First-principles data

Crystal; Space group; System; Theory; Result
Ga2Al2N3Sb; Cmm2; -; hybrid DFT (HSE06); DOS within ~0.2 eV of E_F 0.124 states/eV per atom
Mo1 N5 W4; No. 187; -; r2SCAN-L; DOS within ~0.2 eV of E_F 0.585 states/eV per atom
Nb1 V2; No. 227; -; DFT (r2SCAN); DOS within ~0.2 eV of E_F 1.515 states/eV per atom
niobium nitride (NbN); No. 8; with the lattice vectors of WN; MGGAC; "DOS within ~0.2 eV of E_F 0.255 states/eV per atom; average Fermi velocity 3.411 10⁵ m/s"